Calculations on Sr₂Ca₂Ru₄SiGe₃ (#107) with PET-OMAD-S (machine-learned potential) yield a formation energy from the elements of -0.55 eV atom⁻¹.
With PBEsol+SOC, we obtain for VRuO₄ (#65) a N(E) within ~0.2 eV of E_F of 0.607 states/eV per atom.
Calculations on MgCuP (#216) with PBEsol (remark: without LO-TO splitting) yield a highest Γ-point phonon frequency of 336 cm^-1.
With HSE06, we obtain for PtSi₂ (#58) a N(E) within ~0.4 eV of E_F of 0.243 states/eV per atom and a maximum zone-centre vibrational frequency of the computational cell of 472.4 cm^-1.
Calculations on Pb₂Sn₃HgS₆ (#8) with rVV10 (remark: doubtful: it includes the strain energy of another functional's geometry) yield a formation energy from the elements of -0.52 eV atom⁻¹.
With LDA, we obtain for Sc₂InYN₄ (#65) a formation energy from the elements of -1.62 eV atom⁻¹.
Calculations on KLi₆AsO₆ (#166) with MN15-L yield a direction-averaged hole mass m_h (harmonic mean) of 1.728 mₑ.
Calculations on LaAgO (#129) with vdW-DF yield a compression modulus of 47 GPa.
Calculations on Ni2CuTi (I4/mmm) with SCAN (remark: doubtful: it includes the strain energy of another functional's geometry) yield a formation energy from the elements of -0.38 eV atom⁻¹.
Calculations on FePtNi (I4mm) (+2.4% biaxial strain in the (110) plane) with PBEsol+SOC yield a N(E) within ~0.2 eV of E_F of 0.878 states/eV per atom, a largest on-site spin moment of 2.830 Bohr magnetons and a maximum absolute local orbital moment of 0.064 Bohr magnetons.
With r2SCAN, we obtain for Ga₂AlN₃ (#156) (at 5 GPa) a lowest zone-center optical phonon frequency (negative if imaginary) of 128.4 cm^-1, an average κ_L at 300 K of 162.6 W/mK, a κ_L (⊥ c, 300 K) of 182.7 W/mK, a κ_L along the c axis at 300 K of 122.5 W/mK and a mean phonon thermal conductivity κ_ph at 300 K, excluding phonon-isotope scattering of 183.9 W/mK.
Calculations on Ag₂LiGaF₆ (#225) with DD-r2SCANH yield a calculated bandgap of 6.67 eV.